## near-interface H interstitial in the o-HfO₂(100)/a-SiO₂ stack, at a depth of 6.1 Å inside orthorhombic HfO₂ measured from interface 2, with 1 O bond(s) in the +1 charge state and 2 Hf bond(s) in the -1 charge state
DFT (r2SCAN) results
remark: one site in one model; a metastable level in HSE06; the H stays a proton, with its electrons on the stack's own atoms; the same calculation in HSE06 missed its lab check
transition level above valence band of orthorhombic HfO2 (0/-1): 1.64 eV

## O vacancy near the interface of orthorhombic HfO₂(100) on amorphous Al₂O₃, 2.1 Å inside o-HfO₂ from interface #2, site with 3 Hf neighbours
TASK results
remark: one site in one model; a metastable level in HSE06; the same calculation in HSE06 missed its lab check
transition level above valence band of orthorhombic HfO2 (0/-1): 5.01 eV
transition level above valence band of orthorhombic HfO2 (-1/-2): 4.81 eV